{"formula": "Ag2MoCl6", "sg": "R-3", "xc": "r2SCAN+rVV10", "density ρ [g/cm³]": 4.26, "energy above the convex hull of competing phases [meV/atom]": -6, "cohesive energy [eV/atom]": 3.18}